Computed values

BiCa2I [R-3m] | a search for surface states (r2SCAN+rVV10) (remark: may differ on a face or cut of like energy; a narrow gap among heavy atoms, without spin-orbit coupling) | calculated combined extension of occupied and unoccupied surface states into the gap 0.00 eV | calculated in-gap extent of occupied surface states above the bulk VBM 0.00 eV | calculated extent of unoccupied surface states into the band gap 0.00 eV
Pb8Ca3Sr3S14 [Pm] | a search for surface states (r2SCAN+rVV10) (remark: may differ on a face or cut of like energy) | calculated combined extension of occupied and unoccupied surface states into the gap 0.05 eV | calculated in-gap extent of occupied surface states above the bulk VBM 0.05 eV | calculated extent of unoccupied surface states into the band gap 0.01 eV
ordered BeSe0.5S0.5 [Pmn2_1] | a search for surface states (r2SCAN) (remark: may differ on a face or cut of like energy) | calculated combined extension of occupied and unoccupied surface states into the gap 0.21 eV | calculated in-gap extent of occupied surface states above the bulk VBM 0.00 eV | calculated extent of unoccupied surface states into the band gap 0.21 eV
Al4Ge3O12 [P21212] | a search for surface states (r2SCAN) (remark: may differ on a face or cut of like energy) | calculated combined extension of occupied and unoccupied surface states into the gap 0.12 eV | calculated in-gap extent of occupied surface states above the bulk VBM 0.00 eV | calculated extent of unoccupied surface states into the band gap 0.12 eV
SrSiO4H2 [P2_12_12_1], face: (1 0 0) | a search for surface states (r2SCAN) | calculated combined extension of occupied and unoccupied surface states into the gap 0.89 eV | calculated in-gap extent of occupied surface states above the bulk VBM 0.70 eV | calculated extent of unoccupied surface states into the band gap 0.19 eV
zincblende AlP [F-43m] | a search for surface states (r2SCAN) | calculated combined extension of occupied and unoccupied surface states into the gap 0.41 eV | calculated in-gap extent of occupied surface states above the bulk VBM 0.00 eV | calculated extent of unoccupied surface states into the band gap 0.41 eV
Be3TeSe2 [P61] | a search for surface states (r2SCAN+rVV10) (remark: may differ on a face or cut of like energy) | calculated combined extension of occupied and unoccupied surface states into the gap 0.27 eV | calculated in-gap extent of occupied surface states above the bulk VBM 0.00 eV | calculated extent of unoccupied surface states into the band gap 0.27 eV
BeCdTe2 [I-42d] | a search for surface states (r2SCAN) (remark: may differ on a face or cut of like energy) | calculated combined extension of occupied and unoccupied surface states into the gap 0.02 eV | calculated in-gap extent of occupied surface states above the bulk VBM 0.00 eV | calculated extent of unoccupied surface states into the band gap 0.02 eV
AlIn3Tl4S8 [Cc] | a search for surface states (r2SCAN+rVV10) | calculated combined extension of occupied and unoccupied surface states into the gap 0.00 eV | calculated in-gap extent of occupied surface states above the bulk VBM 0.00 eV | calculated extent of unoccupied surface states into the band gap 0.00 eV
chalcopyrite InAlAs2 [I-42d] | a search for surface states (r2SCAN+rVV10) (remark: may differ on a face or cut of like energy) | calculated combined extension of occupied and unoccupied surface states into the gap 0.00 eV | calculated in-gap extent of occupied surface states above the bulk VBM 0.00 eV | calculated extent of unoccupied surface states into the band gap 0.00 eV
GaAgSi3H2Br2Cl [P-1] | a search for surface states (r2SCAN) | calculated combined extension of occupied and unoccupied surface states into the gap 0.00 eV | calculated in-gap extent of occupied surface states above the bulk VBM 0.00 eV | calculated extent of unoccupied surface states into the band gap 0.00 eV
Sr2BO8H4P [I-4] | a search for surface states (r2SCAN) | calculated combined extension of occupied and unoccupied surface states into the gap 1.03 eV | calculated in-gap extent of occupied surface states above the bulk VBM 0.53 eV | calculated extent of unoccupied surface states into the band gap 0.50 eV
CdCa4O5 [I4/m] | a search for surface states (r2SCAN) (remark: may differ on a face or cut of like energy) | calculated combined extension of occupied and unoccupied surface states into the gap 0.24 eV | calculated in-gap extent of occupied surface states above the bulk VBM 0.01 eV | calculated extent of unoccupied surface states into the band gap 0.22 eV
YInS2 [R-3m] | a search for surface states (r2SCAN+rVV10) | calculated combined extension of occupied and unoccupied surface states into the gap 0.00 eV | calculated in-gap extent of occupied surface states above the bulk VBM 0.00 eV | calculated extent of unoccupied surface states into the band gap 0.00 eV
SiS2O8 [Pnnm] | a search for surface states (r2SCAN) (remark: may differ on a face or cut of like energy; a learned potential puts a cut that couldn't be used 0.13 J/m² lower) | calculated combined extension of occupied and unoccupied surface states into the gap 1.22 eV | calculated in-gap extent of occupied surface states above the bulk VBM 1.22 eV | calculated extent of unoccupied surface states into the band gap 0.00 eV
Ba2HfSnO6 [Fm-3m] | a search for surface states (r2SCAN) | calculated combined extension of occupied and unoccupied surface states into the gap 2.31 eV | calculated in-gap extent of occupied surface states above the bulk VBM 0.60 eV | calculated extent of unoccupied surface states into the band gap 1.70 eV
BeZnGe2N4 [Pmn2_1] | a search for surface states (r2SCAN) | calculated combined extension of occupied and unoccupied surface states into the gap 0.16 eV | calculated in-gap extent of occupied surface states above the bulk VBM 0.07 eV | calculated extent of unoccupied surface states into the band gap 0.09 eV
MgGeP2 [I-42d] | a search for surface states (r2SCAN+rVV10) (remark: may differ on a face or cut of like energy) | calculated combined extension of occupied and unoccupied surface states into the gap 0.49 eV | calculated in-gap extent of occupied surface states above the bulk VBM 0.00 eV | calculated extent of unoccupied surface states into the band gap 0.49 eV